Calculated properties

Nb4Li3KO12 in R3, no. 146
functional: MACE-MPA-0 (machine-learned potential)
bulk modulus B: 77 GPa

β-zirconium monosilicide, neutral Zr vacancy (VZr), 24-atom supercell, Zr-rich conditions
functional: DFT-LDA
remark: doubtful: it includes the strain energy of another functional's geometry
formation energy: 4.30 eV

beta-trisilicon tetranitride, Se substitutional on N (SeN) (site 2 of 2), 1 in every 16 substituted
functional: SevenNet-l3i5 (machine-learned potential)
substitution energy: 5.21 eV

Al3YN4 in Cm, no. 8, (0 1 0) surface plane, t_film = 8.2 Å
functional: HSE06@PBE
conduction band minimum below the vacuum level: 2.15 eV